[r²SCAN] MgCu₂GeO₄ in P2/c: E_form = -1.65 eV/atom
[r²SCAN] HfCs₂O₃ in Cmce: E_form = -2.62 eV/atom
[r²SCAN] In₈Lu₉CsSe₁₈ in C2/m: E_form = -1.49 eV/atom
[HSE06] CdGeO₃ (cadmium metagermanate) in C2/c: E_form = -1.51 eV/atom
[r²SCAN] Sr2HfTiO6 in P21/c: E_form = -3.54 eV/atom
[r2SCAN+rVV10] MgHg2CdSe4 in I-42m: E_form = -0.65 eV/atom
[r²SCAN] Mn3MoN4 in I-42m: E_form = -0.60 eV/atom
[r2SCAN+rVV10] Bi₂SrO₄ in Pbam: E_form = -1.79 eV/atom
[HSEsol] YCs₂Sb₄O₁₂F in R-3: E_form = -1.96 eV/atom
[r2SCAN+rVV10] TaLaC₂ in R-3m: E_form = -0.33 eV/atom
[r²SCAN] GaRhEuGe in Pnma: E_form = -0.72 eV/atom
[r²SCAN] TiBe₄N₄ in P2/c: E_form = -1.19 eV/atom
[HSE06] NaSc₇V₇O₃₂Cl in Fmm2: E_form = -2.65 eV/atom
[r²SCAN] ZrCaN₂ in I4₁/amd: E_form = -1.68 eV/atom
[r²SCAN] CsTi20N24 in P-3m1: E_form = -1.72 eV/atom
[r2SCAN+rVV10] Ga₃Cs₄BTe₈ in Cc: E_form = -0.76 eV/atom